formula, case, theory, remark, result
"adsorbed layer of atomic iodine on TiSi2(131) (C54 phase, Si/Ti-terminated, cell axes a < b < c)", A = 1.11 nm², r2SCAN+rVV10//rev-vdW-DF2, not checked against measurements, "average formation energy per adsorbate at a coverage of 6.3 nm⁻², relative to gas-phase I2 -1.80 eV; average formation energy per adsorbate at a coverage of 7.2 nm⁻², relative to gas-phase I2 -1.60 eV; average formation energy per adsorbate at a coverage of 8.1 nm⁻², relative to gas-phase I2 -1.43 eV"
"loss of H from the side group of cyclo[C(CH(CH3)2)CHCHC(CH2)CHCH]* to the surface, giving cyclo[C(C(CH3)2)CHCHC(CH2)CHCH]* + H*, on Ru(0001)", -, harmonic transition-state theory on RPBE//rev-vdW-DF2, -, "log10 of the forward rate constant in s⁻¹ at 200 °C 6.4; log10 of the forward rate constant in s⁻¹ at 300 °C 7.5; log10 of the forward rate constant in s⁻¹ at 400 °C 8.3; common logarithm of the rate constant of the back reaction in s⁻¹ per site, at 300 °C and unit coverages 8.2"
isolated neutral Ti–As diatomic system, "pair energy minus the sum of the isolated-atom energies, lowest state found", scalar-relativistic CCSD(T), "not checked against measurements; less sure, as one determinant describes the pair poorly", interatomic potential at 1.2 Å 44.78 eV; interatomic potential at 1.6 Å 6.315 eV; interatomic potential at 2 Å -1.517 eV
isolated neutral Rb–Ag diatomic system, "lowest state found, V(r)/(Z_1Z_2e²/4πε_0r)", scalar-relativistic r2SCAN, not checked against measurements, screening function Φ(R = 0.7 Å) 0.0242; screening function Φ(R = 0.8 Å) 0.0169; screening function Φ(R = 0.9 Å) 0.0116; screening function Φ(R = 1 Å) 0.00795; screening function Φ(R = 1.1 Å) 0.00553; screening function Φ(R = 1.2 Å) 0.00391